First-principles data

We ran r2SCAN+rVV10 with HSE06 band edges on P63mc ZnS(10-10) [4H polytype] on P-3m1 SnS2(0001) and found that its valence band offset (film relative to the substrate) is 0.98 eV and its conduction band offset (film relative to the substrate) is 2.14 eV. We ran r2SCAN+rVV10 on the tetragonal AgInSe2(101)/chalcopyrite AgGaTe2(101) heterojunction, coincidence cell 2 (remark: not checked against measurements) and found that its valence band offset (film relative to the substrate) is -0.50 eV and its conduction band offset (film relative to the substrate) is -0.77 eV. We ran r2SCAN+rVV10 with dielectric-dependent hybrid r2SCAN band edges on the zinc-blende ZnTe(110)/tetragonal InGaAs2(100) [zincblende (110)] heterojunction (remark: not checked against measurements) and found that its valence band offset (film relative to the substrate) is -0.34 eV and its conduction band offset (film relative to the substrate) is 1.37 eV. We ran r2SCAN+rVV10 with dielectric-dependent hybrid r2SCAN band edges on the tetragonal AgInS2(103)/tetragonal AgAlSe2(103) heterojunction, coincidence cell 4 (remark: not checked against measurements) and found that its valence band offset (film relative to the substrate) is 0.01 eV and its conduction band offset (film relative to the substrate) is -1.02 eV.